Simulation summary

formula & system & theory & remark & ionization energy [eV] \\
\hline
S2 Se1 Sn4 Te1 & ultrathin sheet, using the Ge$_{4}$S$_{2}$SeTe cell parameters & PBEsol & doubtful & 4.2 \\
ordered Sb$_{2}$Se$_{2.5}$S$_{0.5}$ & ultrathin sheet, uniaxial strain of +1.6% in the sheet plane, transverse to the shortest primitive vector & PBE0@PBE & - & 6.3 \\